Computed values

PET-MAD-S 1.6 (machine-learned potential) run on La₃AuGa₃Ge₂ (10-10) surface (P-62m), 12.6-Å-thick slab finished: surface energy σ = 0.82 J/m²
MACE-MPA-0 (machine-learned potential) run on MgSc3Pd2 (P4/mmm), (110) surface, 11.9 Å film finished: surface energy σ = 1.02 J/m²
PBEsol run on Y₃Co₂Ni (110) surface (P4/mmm), 4.7-Å-thick slab finished: surface energy σ = 1.14 J/m²
PBEsol run on Nb3Pd2 (I4/mmm), (101) surface, 5.5 Å film finished: surface energy σ = 2.46 J/m²
r²SCAN run on TlPtAsO₆ (11-20) surface (P312), 7.6-Å-thick slab finished: surface energy σ = 1.47 J/m²
GAM run on BaNiO₂ (100) surface (Cmcm), 5.6-Å-thick slab (remark: doubtful: it includes the strain energy of another functional's geometry) finished: surface energy σ = 0.95 J/m²
HSE06 run on CaMn₂NP (100) surface (Cmcm), 3.6-Å-thick slab (remark: doubtful: it includes the strain energy of another functional's geometry) finished: surface energy σ = 0.77 J/m²
mBEEF run on InGa₂B₂P₅ (11-20) surface (R3m), 7.3-Å-thick slab (remark: doubtful: it includes the strain energy of another functional's geometry) finished: surface energy σ = 0.41 J/m²
WC run on W4B3 (C2/m), (110) surface, 11.8 Å film (remark: doubtful: it includes the strain energy of another functional's geometry) finished: surface energy σ = 3.98 J/m²
r²SCAN+D3(BJ) run on C16 Al₂Cu (101) surface, 9.4-Å-thick slab (remark: doubtful: it includes the strain energy of another functional's geometry) finished: surface energy σ = 1.53 J/m²
r²SCAN run on Ta₃Ga₂N (001) surface (P4₁32), 7.0-Å-thick slab finished: surface energy σ = 2.33 J/m²
SCAN+rVV10 run on YTi₂Ga₂ (100) surface (I4/mmm), 8.0-Å-thick slab (remark: doubtful: it includes the strain energy of another functional's geometry) finished: surface energy σ = 1.88 J/m²